{"compound": "amorphous indium gallium zinc oxide with an atomic ratio of In:Ga:Zn = 3:1:1", "system": "O atom (neighbours In at 2.24 Å (which has 6 O), In at 2.28 Å (5 O), In at 2.32 Å (6 O), Zn at 2.32 Å (5 O), In at 2.38 Å (6 O)), no defects, quench #3, broadening = 1 eV, energy calibrated to expt. ZnO peak", "method": "LAK with a full core hole on r²SCAN geometries", "remark": "not checked against measurements; a learned potential made the glass", "O K-edge absorption cross section at the 1st of 2 peaks [Mb]": 0.96, "oxygen K-edge photoabsorption cross section at peak 2 of 2 [Mb]": 0.88}
{"compound": "amorphous indium gallium zinc oxide with an atomic ratio of In:Ga:Zn = 4:2:3", "system": "O atom (neighbours Zn at 1.95 Å (which has 5 O), In at 2.14 Å (5 O), In at 2.26 Å (5 O), In at 2.28 Å (5 O)), no defects, quench #3, broadening = 1 eV, energy calibrated to expt. ZnO peak", "method": "r²SCAN with half a core hole", "remark": "not checked against measurements; a learned potential made the glass", "O K-edge absorption cross section at the 1st of 4 peaks [Mb]": 1.16, "oxygen K-edge photoabsorption cross section at peak 2 of 4 [Mb]": 1.01, "O K-edge XAS peak height (absolute cross section, 3rd of 4 peaks) [Mb]": 0.58, "σ_peak (O K-edge, peak 4 of 4) [Mb]": 0.45}